* orthorhombic Mn2PtBe2 (Cmmm): r2SCAN+rVV10 magnetic moment 0.00 μB/atom
* hexagonal Hf5Sn4 (P6_3/mcm): r2SCAN magnetic moment 0.00 μB/atom
* Fe2Ge2O7 (C2/m): HSE06 magnetic moment 0.00 μB/atom
* orthorhombic copper(III) oxide (Fdd2): r2SCAN+rVV10 magnetic moment 0.00 μB/atom
* cubic Cu6TiWS8 (F-43m): r2SCAN magnetic moment 0.00 μB/atom
* tetragonal CeCdF6 (P4_2/m): r2SCAN+rVV10 magnetic moment 0.00 μB/atom
* tetragonal UOs2Be2 (I4/mmm): r2SCAN magnetic moment 0.38 μB/atom
* hexagonal Co3FeGaSe6 (P6_3): r2SCAN magnetic moment 0.00 μB/atom
* EuIr2GeAs (I4mm): r2SCAN magnetic moment 0.00 μB/atom
* trigonal K3LiBe2F8 (P-3m1): r2SCAN magnetic moment 0.00 μB/atom
* Ca2Mn2NiSi3 (P4/nmm): r2SCAN magnetic moment 0.00 μB/atom
* trigonal LiBiTe2 (P3m1): rev-vdW-DF2 magnetic moment 0.00 μB/atom
* RuRhSi (Pnma): r2SCAN magnetic moment 0.00 μB/atom
* tetragonal thallium fluoride (P4/nmm): HSE06 magnetic moment 0.00 μB/atom
* CoAlVO5 (C2/c): r2SCAN+U magnetic moment 0.00 μB/atom
* orthorhombic TiCl2F (Immm): r2SCAN+U magnetic moment 0.00 μB/atom